* HfSTe, sheet, two layers, parallel, Te over S: MS2 (remark: doubtful) WF 4.88 eV
* FePtNi2 [Pmm2]: DFT-LDA N(E) within ~0.4 eV of EF 0.992 states/eV per atom, spin polarisation in the vicinity of the Fermi level -51.87 %, largest on-site spin moment 2.927 Bohr magnetons
* BaZnNF [P4/nmm]: GW (G0W0 from PBE) theoretical electronic band gap 2.33 eV
* ZrSSe, sheet, two layers, parallel, S over Zr: r2SCAN+rVV10 binding energy per unit area between the two layers 0.242 J m-2